## Co4RhTi in F-43m
DFT (r2SCAN) results
reflection dip wavelength λ_dip: 520 nm
reflectivity at the dip wavelength: 53 %

## La3NZn in R-3c
r2SCAN+rVV10 results
reflection dip wavelength λ_dip: 580 nm
reflectivity at the dip wavelength: 53 %

## CaYAuZn in P4mm
DFT (r2SCAN) results
reflection dip wavelength λ_dip: 420 nm
reflectivity at the dip wavelength: 39 %

## Bi2MoSc6 in P-62m
DFT (r2SCAN) results
reflection dip wavelength λ_dip: 550 nm
reflectivity at the dip wavelength: 43 %